DFT results

amorphous In-Ga-Zn oxide (In:Ga:Zn = 10:1:1), O atom (bonded to 3 In; 3.32 Å from the defect) at an O vacancy with one H 3.1 Å away (charge -1; as H on metal; the missing O was bonded to 4 In; the metals nearest to the vacant site are In at 1.7 Å, In at 1.9 Å, In at 2.2 Å, In at 3.1 Å and In at 3.7 Å) / HSE06 on r2SCAN geometries (remark: such values missed their lab check; a learned potential made the glass; it may ionize in a larger cell; metals trap two of the electrons, and in HSE06 such forms are almost never as stable as charge +1) / ¹⁷O quadrupole coupling C_Q (eQV_zz/h) 5.32 MHz
amorphous oxide of In and Zn in the atomic ratio 1:3, O atom (bonded to 2 In and 2 Zn; 3.13 Å from the defect) (the higher in coupling of 2 such) at an O vacancy holding one H (charge +1; as H on metal; the missing O was bonded to 1 In and 3 Zn; nearest metals Zn at 1.8 Å, Zn at 2.0 Å, In at 2.4 Å, Zn at 2.5 Å and Zn at 3.0 Å) / r2SCAN (remark: such values missed their lab check; a learned potential made the glass) / ¹⁷O quadrupole coupling C_Q (eQV_zz/h) 1.50 MHz / electric-field-gradient (EFG) asymmetry η 0.53
amorphous oxide of In and Ga in the atomic ratio 1:5, O atom (bonded to 1 In and 2 Ga; 3.31 Å from the defect) at an O vacancy with one H 3.2 Å away (charge -1; as H on metal; the missing O was bonded to 3 Ga; the metals nearest to the vacant site are Ga at 1.6 Å, In at 1.8 Å, Ga at 2.1 Å, Ga at 3.1 Å and Ga at 3.4 Å) / HSE06 on r2SCAN geometries (remark: such values missed their lab check; a learned potential made the glass; metals trap two of the electrons, and in HSE06 such forms are almost never as stable as charge +1) / ¹⁷O quadrupole coupling C_Q (eQV_zz/h) 5.11 MHz
amorphous-phase Ga2O3, O atom (bonded to 3 Ga; 3.63 Å from the defect) (the lower in coupling of 2 such) at an O vacancy (charge +2; the missing O was bonded to 3 Ga; nearest metals Ga at 1.7 Å, Ga at 2.1 Å, Ga at 2.8 Å, Ga at 3.1 Å and Ga at 3.6 Å) / LAK on r2SCAN geometries (remark: such values missed their lab check; a learned potential made the glass; includes a lasting rearrangement of the glass) / ¹⁷O quadrupole coupling C_Q (eQV_zz/h) 5.19 MHz
amorphous InGaZnO_x (In/Ga/Zn molar ratio 1/2/1), O atom (bonded to 3 In and 1 Ga; 2.78 Å from the defect) at an O vacancy with two H 2.2 and 4.7 Å away (charge +2; as one H on metal and a hydroxyl; the missing O was bonded to 2 In, 1 Ga and 1 Zn; the metals nearest to the vacant site are Zn at 2.0 Å, Ga at 2.1 Å, In at 2.5 Å, In at 2.9 Å and Ga at 3.2 Å) / LAK on r2SCAN geometries (remark: such values missed their lab check; a learned potential made the glass) / ¹⁷O quadrupole coupling C_Q (eQV_zz/h) 1.77 MHz
amorphous oxide of Ga and Zn in the atomic ratio 1:1, O atom (bonded to 2 Ga and 1 Zn; to 1 Ga and 3 Zn without the defect; 1.56 Å from the defect) at an O vacancy (charge +2; the missing O was bonded to 2 Ga and 1 Zn; nearest metals Ga at 1.6 Å, Ga at 2.0 Å, Zn at 2.0 Å, Zn at 3.0 Å and Zn at 3.4 Å) / r2SCAN (remark: such values missed their lab check; a learned potential made the glass; includes a lasting rearrangement of the glass) / ¹⁷O quadrupole coupling C_Q (eQV_zz/h) 5.16 MHz / electric-field-gradient (EFG) asymmetry η 0.14
amorphous In-Ga-Zn oxide (In:Ga:Zn = 3:1:1), O atom (bonded to 1 In, 2 Ga and 1 Zn at 1.92 to 2.20 Å), defect-free, quenched sample 7 / LAK on r2SCAN geometries (remark: such values missed their lab check; a learned potential made the glass) / ¹⁷O quadrupole coupling C_Q (eQV_zz/h) 3.42 MHz
amorphous In-Ga-Zn oxide (In:Ga:Zn = 1:4:1), O atom (bonded to 2 Ga and 1 Zn; 3.72 Å from the defect) at interstitial H (charge -1; as a hydroxyl; nearest metals Zn at 2.4 Å, Ga at 2.4 Å, Ga at 2.4 Å, Ga at 2.5 Å and Ga at 2.7 Å) / HSE06 on r2SCAN geometries (remark: such values missed their lab check; a learned potential made the glass; metals trap two of the electrons, and in HSE06 such forms are almost never as stable as charge +1; includes a lasting rearrangement of the glass) / ¹⁷O quadrupole coupling C_Q (eQV_zz/h) 4.93 MHz
amorphous oxide of In and Zn in the atomic ratio 2:1, O atom (bonded to 3 In; to 4 In without the defect; 3.48 Å from the defect) at an O vacancy holding one H (charge -1; as H on metal; the missing O was bonded to 2 In and 1 Zn; nearest metals In at 1.4 Å, In at 2.0 Å, Zn at 3.1 Å, Zn at 3.2 Å and In at 3.7 Å) / HSE06 on r2SCAN geometries (remark: such values missed their lab check; a learned potential made the glass; metals trap two of the electrons, and in HSE06 such forms are almost never as stable as charge +1; includes a lasting rearrangement of the glass) / ¹⁷O quadrupole coupling C_Q (eQV_zz/h) 5.52 MHz
amorphous oxide of Ga and Zn in the atomic ratio 1:5, O atom (bonded to 1 Ga and 2 Zn; 2.81 Å from the defect) at an O vacancy holding one H (charge +1; as H on metal; the missing O was bonded to 4 Zn; nearest metals Zn at 1.8 Å, Zn at 1.9 Å, Zn at 2.6 Å, Zn at 2.7 Å and Zn at 3.1 Å) / r2SCAN (remark: such values missed their lab check; a learned potential made the glass) / ¹⁷O quadrupole coupling C_Q (eQV_zz/h) 3.57 MHz / electric-field-gradient (EFG) asymmetry η 0.64
amorphous oxide of In and Zn in the atomic ratio 5:1, O atom (bonded to 3 In; 3.28 Å from the defect) at an O vacancy (charge +2; the missing O was bonded to 3 In; nearest metals In at 2.1 Å, In at 2.1 Å, In at 2.7 Å, Zn at 3.0 Å and In at 3.8 Å) / HSE06 on r2SCAN geometries (remark: such values missed their lab check; a learned potential made the glass) / ¹⁷O quadrupole coupling C_Q (eQV_zz/h) -4.26 MHz
amorphous In-Ga-Zn oxide (In:Ga:Zn = 3:1:2), O atom (bonded to 1 In and 2 Ga; 2.78 Å from the defect) at interstitial H (charge +1; as a hydroxyl; nearest metals Zn at 2.4 Å, Zn at 2.5 Å, Zn at 2.7 Å, Zn at 2.8 Å and Ga at 3.1 Å) / HSE06 on r2SCAN geometries (remark: such values missed their lab check; a learned potential made the glass; the sign means little, as η is near 1) / ¹⁷O quadrupole coupling C_Q (eQV_zz/h) 4.84 MHz